DFT results

## HfMoN [P4/nmm], C-on-N substitution (CN), 1 in 8
PBEsol+U results
density of states within about 0.4 eV of the Fermi level: 0.420 states/eV per atom

## In3Te4 [R-3m], W-on-In substitution (WIn) (site 1 of 2), 1 in 12
LDA results
density of states within about 0.4 eV of the Fermi level: 0.441 states/eV per atom

## LaAg4Zn [F-43m], Au substituting for Ag, 1 in 16
r²SCAN results
density of states within about 0.4 eV of the Fermi level: 0.443 states/eV per atom

## Sc6CoAg2 [Amm2], neutral Sc vacancy (VSc) (site 4 of 4), 27-atom cell
HSE06 results
density of states within about 0.4 eV of the Fermi level: 0.897 states/eV per atom

## Ir2CuZn [P4mm]
r²SCAN results
density of states within about 0.4 eV of the Fermi level: 0.690 states/eV per atom

## MgMnRh2 [P4/mmm]
PBEsol results
density of states within about 0.4 eV of the Fermi level: 0.651 states/eV per atom
largest spin moment on one atom: 3.388 μB

## Ca3Pd2 [P4/mbm], neutral B interstitial (B_{i}), 30-atom cell
r²SCAN results
density of states within about 0.4 eV of the Fermi level: 0.460 states/eV per atom

## Mg3Pt2PdGa3 [P31m], neutral Ga vacancy (VGa), 27-atom cell
HSE12s results
density of states within about 0.4 eV of the Fermi level: 0.289 states/eV per atom

## Mg7Sn [I4/mmm], In-on-Sn substitution (InSn), 1 in 9
HSEsol results
density of states within about 0.4 eV of the Fermi level: 0.340 states/eV per atom

## antiperovskite MgCo3C, Cu-on-Mg substitution (CuMg), 7.14% Cu
PBEsol results
density of states within about 0.4 eV of the Fermi level: 0.955 states/eV per atom
spin polarisation near the Fermi level: -29.35 %
net spin moment of the cell: 15.02 μB
largest spin moment on one atom: 0.467 μB

## V2WSi3Ge3 [C2]
HSE06 results
density of states within about 0.4 eV of the Fermi level: 0.287 states/eV per atom
energy of mixing from V2WSi6 and V2WGe6 in the C222 structure: 31.55 meV/atom

## Rh8Pt3 [C2/m], Au-on-Rh substitution (AuRh) (site 1 of 4), 1 in 24
AM05 results
density of states within about 0.4 eV of the Fermi level: 1.550 states/eV per atom

## corundum-type divanadium trioxide, Mn-on-vanadium substitution (Mn_{V}), 25% Mn
PBEsol results
density of states within about 0.4 eV of the Fermi level: 0.717 states/eV per atom
spin polarisation near the Fermi level: 60.12 %
net spin moment of the cell: 9.936 μB
largest spin moment on one atom: 3.878 μB

## La2YPt2 [P4/mbm], neutral Y vacancy, 30-atom cell
HSE06 results
density of states within about 0.4 eV of the Fermi level: 0.718 states/eV per atom

## ScRhNiZn [F-43m]
WC results
density of states within about 0.4 eV of the Fermi level: 0.480 states/eV per atom

## Zr4C3Si [P63/mmc], neutral interstitial C (C_{i}), 64-atom cell
LDA results
density of states within about 0.4 eV of the Fermi level: 0.242 states/eV per atom

## La6AgGa [C2/m], Pt-on-Ag substitution (PtAg), 1 in 4
HSE03 results
density of states within about 0.4 eV of the Fermi level: 1.092 states/eV per atom

## Zr3AgZn2 [P4/mmm], neutral Ag-on-Zr antisite (13-fold site), 24-atom cell
HISS results
density of states within about 0.4 eV of the Fermi level: 0.529 states/eV per atom

## Ga3N2As [P3m1], Si substituting for Ga (site 3 of 6), 1 in 18
PBEsol results
density of states within about 0.4 eV of the Fermi level: 0.212 states/eV per atom

## La2Pd2Pb [P4/mbm], Al-on-Pb substitution (AlPb), 1 in 6
r²SCAN+SOC results
density of states within about 0.4 eV of the Fermi level: 0.565 states/eV per atom

## CaAuBi [Cmc21]
optPBE-vdW results
density of states within about 0.4 eV of the Fermi level: 0.237 states/eV per atom

## Li3Tl [Fm-3m]
TASK results
density of states within about 0.4 eV of the Fermi level: 0.356 states/eV per atom

## La2RuIrP2O2 [P-4m2]
HSE06 results
density of states within about 0.4 eV of the Fermi level: 0.132 states/eV per atom

## δ′-niobium(III) nitride [P63/mmc]
TASK results
density of states within about 0.4 eV of the Fermi level: 0.177 states/eV per atom